With r2SCAN+rVV10, we obtain for antipolar orthorhombic (Pbca) ZrO$_2$ doped with 3.12 cat.% Mg, charge-compensated by oxygen vacancies on 1.56% of the O sites (lattice-matched to the polar phase's (001) plane under +1% biaxial strain, own minimum-energy orientation, cation disorder from a single Zr$_{31}$MgO$_{63}$ SQS) an average QTAIM atomic charge of Mg of 1.77 e, an average QTAIM atomic charge of Zr of 2.69 e and an average QTAIM atomic charge of O of -1.35 e.